{"compound": "reaction HCOOH* → HCO* + OH* on Ir(111) precovered with 3.1 acac per nm²", "system": "1.61 nm² cell, acac: acetylacetonate", "method": "RPBE//rev-vdW-DF2", "remark": "the layer rearranges into a lower form than its reference; the layer has a lower arrangement that the search missed; counts from the reactant's rearranged layer; the top may be too high, as its layer is in a higher form than the reactant's; the search may have missed a lower arrangement of the layer", "energy barrier for the surface reaction from the adsorbed initial state [eV]": 2.30}